Compound	Space group	Theory	Result
NaBaAsF6	P312	r²SCAN	number of electrons in occupied 5p states per Ba atom 5.9; occupied Ba 5p band center relative to the valence band maximum -10.81 eV; number of electrons in occupied 4s states per As atom 1.8; occupied As 4s band center relative to the valence band maximum -7.05 eV; number of electrons in occupied 4p states per As atom 1.2; occupied As 4p band center relative to the valence band maximum -5.36 eV
KAgTeCl6	P312	r²SCAN	r2SCAN Eg w/o SOC 2.69 eV
CaAu2Sn2	P4/nmm	r²SCAN	number of electrons in occupied 5d states per Au atom 9.7; centre of gravity of the occupied Au 5d states with respect to the Fermi energy -5.07 eV; number of electrons in occupied 5s states per Sn atom 1.6; centre of gravity of the occupied Sn 5s states with respect to the Fermi energy -7.51 eV; number of electrons in occupied 5p states per Sn atom 3.2; centre of gravity of the occupied Sn 5p states with respect to the Fermi energy -3.19 eV
sodium tetrachlorobismuthate	C2/c	r2SCAN+rVV10	number of electrons in occupied 6s states per Bi atom 2.0; occupied Bi 6s band center relative to the valence band maximum -8.67 eV; number of electrons in occupied 6p states per Bi atom 1.8; number of electrons in occupied 3p states per Cl atom 5.5; occupied Cl 3p band center relative to the valence band maximum -1.52 eV
Ca3PtSb2	Pnma	r2SCAN+rVV10	atomic volume 27.3 Å³ per atom
Mg4Pd5Ag	P4/mmm	r²SCAN	average interband dielectric loss factor ε″ over the 800–2500 nm band 20
HfTiNi	Cmcm	r²SCAN	bulk elastic modulus 143 GPa
Cu6InGe	P-6m2	r²SCAN	reflectance at a wavelength of 450 nm 53 %; reflectance at a wavelength of 550 nm 71 %; reflectance at a wavelength of 633 nm 72 %; reflectance at a wavelength of 650 nm 72 %